With WC, we obtain for Ta₃GaC₂ (P6₃/mmc) a DOS within ~0.4 eV of EF of 0.225 states/eV per atom.

Calculations on NpAlGa (P6/mmm) (+2.4% biaxial strain in the (0001) plane) with PBEsol+SOC yield a DOS within ~0.4 eV of EF of 1.357 states/eV per atom, a maximum site-projected spin moment of 3.273 μB and a largest orbital moment magnitude on any atom of 2.445 μB.

With r2SCAN+rVV10, we obtain for Ge₆PbTe₈ (R-3) a DOS within ~0.4 eV of EF of 0.358 states/eV per atom.

With SG4, we obtain for Zr₂MnCu (Immm) a DOS within ~0.4 eV of EF of 0.886 states/eV per atom.

Calculations on Hf₃Ti₂Se₇Te₃ (P3m1) with HSE06 yield a DOS within ~0.4 eV of EF of 0.211 states/eV per atom.

Calculations on Bi₂SbS₄ (Imma) (uniaxial [100] strain of -1%) with PBEsol yield a DOS within ~0.4 eV of EF of 0.322 states/eV per atom, an E_strained − E_unstrained of 0.073 meV per atom and a σ (uniaxial, tension positive) of -0.084 GPa.

With r2SCAN, we obtain for Ni₂Ge₂TeSe (P2₁) (in the unit cell of Pt₂Ge₂TeSe) a DOS within ~0.4 eV of EF of 0.382 states/eV per atom.

Calculations on Co₄CO (Fdd2) with PBEsol yield a DOS within ~0.4 eV of EF of 1.219 states/eV per atom, a spin polarization P close to the Fermi level of -38.99 % and a maximum site-projected spin moment of 1.166 μB.